Simulation summary

## Bi<sub>3</sub>SbS<sub>6</sub> (Pm), anion: S
r2SCAN+rVV10 results
ΔE<sub>hydrolysis</sub> (to H<sub>2</sub>S): 0.32 eV per H₂O